HfGeO4 [P4/nbm], point defect Sc_Hf, 1 in 8
functional: DFT (LDA)
remark: doubtful: it includes the strain energy of another functional's geometry
substitution energy: 2.62 eV

HgMgSeTe [R3m], Cu substituting for Hg, 1 in 7
functional: MS2
remark: doubtful: it includes the strain energy of another functional's geometry
substitution energy: 1.03 eV